First-principles data

Cu4Si (I4/m, tetragonal) by optB88-vdW → formation energy from the elements 0.00 eV/atom
In3Ga2AlAs6 (C222, orthorhombic) by WC → formation energy from the elements -0.27 eV/atom
Ir3CuAl4 (P4/mmm, tetragonal) by HSE (remark: doubtful: it includes the strain energy of another functional's geometry) → formation energy from the elements -0.92 eV/atom
In2GaP3 (Cmc21) by PET-MAD-S 1.6 (machine-learned potential) → formation energy from the elements -0.40 eV/atom
calcium hexafluorotitanate (CaTiF6) (Fm-3m, cubic) by r²SCAN → formation energy from the elements -3.92 eV/atom
TaNb2C (P63/mmc, hexagonal) by OFR2 (remark: doubtful: it includes the strain energy of another functional's geometry) → formation energy from the elements -0.30 eV/atom
Hg2Zn2SeTe3 (P-4m2) by DFT-LDA → formation energy from the elements -0.29 eV/atom
Nb2PdSi2 (Immm, orthorhombic) by HSE → formation energy from the elements -0.80 eV/atom
TiAlSi (P-62m, hexagonal) by GGA-PBEsol → formation energy from the elements -0.48 eV/atom
In5P2AsSb2 (I-4m2, tetragonal) by PET-MAD-S 1.6 (machine-learned potential) → formation energy from the elements -0.29 eV/atom
HfCoGe (P4/nmm, tetragonal) by MACE-MPA-0 (machine-learned potential) → formation energy from the elements -0.64 eV/atom
YZrN2 (P4/mmm, tetragonal) by MACE-MPA-0 (machine-learned potential) → formation energy from the elements -1.72 eV/atom
Zr3Au6Fe2Co (C2/m) by BEEF-vdW → formation energy from the elements -0.11 eV/atom
BiSb3Ge2O10 (P1) by r²SCAN+D3(BJ) (remark: doubtful: it includes the strain energy of another functional's geometry) → formation energy from the elements -1.55 eV/atom
Ca2PtSn (P4/mmm, tetragonal) by PET-OMAD-S (machine-learned potential) → formation energy from the elements -0.75 eV/atom
Sc2GaAlN4 (I-4, tetragonal) by BEEF-vdW (remark: doubtful: it includes the strain energy of another functional's geometry) → formation energy from the elements -1.20 eV/atom